ZnGaAlS4 (I-4, No. 82), at 1 GPa | PBEsol | calculated bandgap energy 2.90 eV